Calculated properties

ThTa2O7 (No. 74) by r2SCAN+rVV10 => cell volume per atom 14 Å³ per atom
HgZn3S4 (Pmn21) by r²SCAN => cell volume per atom 21 Å³ per atom
Cu5Sn (C2/m) by r²SCAN => cell volume per atom 13 Å³ per atom
CuMn4GaS8 (No. 216) by r²SCAN => cell volume per atom 18 Å³ per atom